Calculated properties

1. Ga5Al3Sb8 (space group Cm): r2SCAN lattice constant a 15.07 Å, lattice constant b 8.701 Å, lattice constant c 7.526 Å, β of the conventional cell 109.5 °
2. MgCdHg2Se4 (space group I-42m), thallium incorporated on the cadmium sublattice, 1 out of 4: r2SCAN lattice constant a 6.156 Å, lattice constant c 12.21 Å, mean distance from the doped site to its 4 nearest neighbours 2.822 Å, change in volume per atom 1.462 %
3. Sn3Ge7Si6 (space group R3m): r2SCAN lattice constant a 4.071 Å, lattice constant c 79.88 Å
4. A15 V3Au (space group Pm-3n): PBEsol lattice constant a 4.808 Å; vs observed: a = 4.883 Å (A15)
5. LaPtGeSi (space group P2_1/m): r2SCAN lattice constant a 4.357 Å, lattice constant b 4.339 Å, lattice constant c 8.883 Å, density 8.866 g/cm³, mean distance to the nearest neighbour 2.668 Å, β of the conventional cell 104.2 °
6. Ba2SrO3 (space group Immm): r2SCAN lattice constant a 3.815 Å, lattice constant b 5.418 Å, lattice constant c 11.56 Å, density 5.703 g/cm³, mean distance to the nearest neighbour 2.657 Å, mean distance from Sr to its 6 nearest neighbours 2.645 Å
7. Sr2PbO4-type Cd2SnO4, arsenic incorporated on the cadmium sublattice, 1 out of 8: r2SCAN lattice constant a 5.737 Å, lattice constant b 9.827 Å, lattice constant c 3.226 Å, mean distance from the doped site to its 6 nearest neighbours 2.363 Å, change in volume per atom 2.355 %
8. Hf2GeSiO8 (space group Cmm2), erbium incorporated on the hafnium sublattice (site 1 of 2), 1 out of 8: PBEsol lattice constant a 6.447 Å, lattice constant b 6.470 Å, lattice constant c 6.076 Å, mean distance from the doped site to its 6 nearest neighbours 2.135 Å, change in volume per atom 0.667 %
9. Ti2Pt2SSe7 (space group P3m1), tellurium incorporated on the selenium sublattice (site 6 of 7), 1 out of 21: r2SCAN+D3(BJ) lattice constant a 3.629 Å, lattice constant c 22.89 Å, mean distance from the doped site to its 3 nearest neighbours 2.778 Å, change in volume per atom 1.284 %
10. Sr2Zn6Ga3 (space group P-62m): r2SCAN lattice constant a 7.762 Å, lattice constant c 4.249 Å, density 5.818 g/cm³, mean distance to the nearest neighbour 2.676 Å, shortest distance between two atoms 2.520 Å
11. WMo4S4Se6, tellurium incorporated on the selenium sublattice (site 1 of 6) in a sheet, 1 out of 12: PBEsol lattice constant a 3.227 Å, lattice constant b 27.88 Å, height between the outermost atoms 3.782 Å, mean distance from the doped site to its 3 nearest neighbours 2.697 Å, change in area per atom 0.546 %
12. pyrite-type PdN2 (space group Pa-3), Ru substituting for Pd, 1 in 16: r2SCAN lattice constant a 4.963 Å, mean distance from the doped site to its 6 nearest neighbours 2.095 Å, change in volume per atom -3.177 %